Calculated properties

According to r2SCAN+rVV10, HfScSr2As4 in No. 10 has a mean Bader charge (Sr) of 1.39 e, a mean Bader charge (Sc) of 1.68 e, a mean Bader charge (Hf) of 1.87 e and a mean Bader charge (As) of -1.58 e. According to DFT-r2SCAN, AlInPd2Ni2Zr2 in No. 115 has an interband ε2 (0.5 eV) of 60, an interband ε2 (0.75 eV) of 48, an interband ε2 (1 eV) of 29, an interband ε2 (1.25 eV) of 15, an interband ε2 (1.5 eV) of 10 and an interband ε2 (2 eV) of 14. According to DFT-r2SCAN, Al2Ag4Mg in No. 166 has a colour CIELAB (L*) of 86, a colour CIELAB (a*) of 1, a colour CIELAB (b*) of -1 and a colour CIELAB (C*) of 1. At the DFT-r2SCAN level, Al3Zn2Ag6 in No. 166 shows a resistivity times mean free path along worst axis of 14.6 ×10⁻¹⁶ Ω m². According to DFT-r2SCAN, NpLi2NaO4 in No. 8 has an electron effective mass of 5.20 electron masses. At the DFT-r2SCAN level, SnRhCoZr in No. 216 shows an electrons per atom (filled shells, Sn 5s) of 1.3, a band centre from the Fermi level (filled shells, Sn 5s) of -8.86 eV, an electrons per atom (filled shells, Sn 5p) of 3.0 and a band centre from the Fermi level (filled shells, Sn 5p) of -3.95 eV. According to r2SCAN+rVV10, La5Se6 in No. 12 has a nearest neighbours (La–Se) of 3.01 Å. At the DFT-r2SCAN level, Zr2AlSe in Cmcm shows a colour CIELAB (L*) of 73, a colour CIELAB (a*) of 1, a colour CIELAB (b*) of 5 and a colour CIELAB (C*) of 5.